Formula	Case	Functional	Remark	Result
single NbOI2-type layer of TaOBrI placed with Br at the top and I at the bottom	structural relaxation initialized in a polar state	LDA	not checked against measurements; it has no polar well	metal-oxygen chain-axis lattice constant 3.832 Å; repeat distance along the halogen-bridged axis 7.123 Å; geometric thickness (between the outermost planes of atomic centers) 4.36 Å; metal pairing distortion, long minus short metal–metal distance across the halide bridges 1.128 Å; electric potential of the vacuum above relative to the vacuum below -0.562 V
an NbOI2-type monolayer of NbOFCl (Cl and F on alternate bridges, with the metals paired across Cl)	relaxed from a polar start	LDA	not checked against measurements; it has no polar well; another form is lower than the polar one	metal-oxygen chain-axis lattice constant 3.809 Å; repeat distance along the halogen-bridged axis 6.184 Å; geometric thickness (between the outermost planes of atomic centers) 3.82 Å; metal pairing distortion, long minus short metal–metal distance across the halide bridges 0.382 Å